crystal & space group & functional & cell efficiency under the laser at 450 nm [%] & fill factor under the laser at 450 nm [%] & short-circuit current per watt under the laser at 450 nm [mA/W] & open-circuit voltage under the laser at 450 nm [V] \\
\hline
chalcopyrite zinc silicon diarsenide & I$\bar{4}$2d, no. 122 & a photovoltaic cell's simulation (drift-diffusion, with HSE06's gap and AMSET on r²SCAN's bands) & 40.07 & 86 & 359 & 1.30 \\
trigonal ordered ZnSe$_{0.2}$S$_{0.8}$ & P3m1, no. 156 & a photovoltaic cell's simulation (drift-diffusion, with HSE06's gap and AMSET on r²SCAN's bands) & 48.1 & 78 & 284 & 2.18 \\